Computed values

| Crystal | Space group | Functional | Remark | Result |
|---|---|---|---|---|
| Ti₅GaSb₃ | P6₃/mcm, no. 193 | r2SCAN | - | first-neighbor distance r(Ti–Ga) 2.60 angstrom; shortest Ti–Ti distance 2.75 angstrom; first-neighbor distance r(Ti–Sb) 2.81 angstrom |
| Ba₃Au₂Al₇ | R-3m, no. 166 | r2SCAN | - | mean Bader effective charge QB of Ba 1.07 e; mean Bader effective charge QB of Au -2.13 e; mean Bader effective charge QB of Al 0.15 e |
| Cu2Ag3Au4 | C2/m | r2SCAN | - | absorption cross section per unit volume of a small sphere in water from 400 to 700 nm 34 μm²/μm³; absorption cross section per unit volume of a small sphere in water from 700 to 1350 nm 0.93 μm²/μm³ |
| Ti₂FeGe₂ | P4/mbm, no. 127 | r2SCAN | metallic, and in good metals electrons carry most of the heat | K/G 1.60; longitudinal sound velocity 6.27 km/s; shear-wave speed cs 3.67 km/s; mean sound velocity vm 4.06 km/s; θ_Debye 490 K; minimum phonon thermal conductivity 1.2 W/m-K |
| SrGeO₃ | P2₁/c, no. 14 | r2SCAN | - | conduction-band effective mass 0.43 m_0 |
| KCaTiBr6 | C2/c | r2SCAN+U+rVV10 | - | effective electron mass in the a direction 9.3 m_0; electron effective mass along b 25 m_0 |
| LiScGe₂O₆ | P2₁/c, no. 14 | r2SCAN shifted to the HSE06 gap | - | refractive index extrapolated to infinite wavelength 1.78; electronic dielectric constant 3.17; real refractive index (589 nm) 1.80; long-wavelength birefringence 0.008; birefringence (λ = 589 nm) 0.010; Vd 48 |
| YPd₆Ge | P4/mmm, no. 123 | r2SCAN | - | reflectance dip wavelength 430 nm; minimum reflectance of the dip 54 % |